## hydroxylated bixbyite In2O3(111) surface with 3.4 bridging OH/nm², band of the rock of CH3 bonded to Si (mixed with the antisymmetric Si-C stretch of CH3 bonded to Si; the 3rd highest in wavenumber of 3 such; 2 modes per cell) at the reacting site after the step O-H* + SiMe3(NMe2) → O-SiMe3* + HNMe2, 1.8 nm² per periodic cell
DFT (PBEsol) results
remark: not checked against measurements; the product may have lower forms; rough, from few k-points
infrared intensity (per cell, summed over both in-plane directions): 3.5 km/mol